Calculated properties

When bct Sn (space group I4/mmm) is calculated with LDA, the θD from the mean sound velocity is 157.1 K. In experiments on Sn (white, I41/amd), the Debye temperature is 195 K (calorimetric, low-temperature limit).

When ordered Na0.5Li0.5Cl (space group P4/mmm) is calculated with TPSS, the θD from the mean sound velocity is 352.4 K.

We ran PBEsol on barium aluminum tantalate (Ba2AlTaO6) (space group P4/mmm) and found that its θD from the mean sound velocity is 550.4 K.

When ordered LiIn0.5Ga0.5O2 (space group P2/m) is calculated with PBEsol, the θD from the mean sound velocity is 521.6 K.

When ordered CuS0.5Se0.5 (space group R-3m) is calculated with PET-OMat-S (machine-learned potential), the θD from the mean sound velocity is 321.2 K.

We ran PBEsol on Cs3Cl2Br (space group Immm) and found that its θD from the mean sound velocity is 126.8 K.

When ordered Ga0.8Al0.2As (space group I-4m2) is calculated with GFN1-xTB (tight binding), the θD from the mean sound velocity is 279.0 K.

When B2 iron monosilicide is calculated with LAK, the θD from the mean sound velocity is 654.1 K. In experiments on FeSi (phase not stated), the Debye temperature is 680 K (from elastic constants, calculated from measured elastic constants).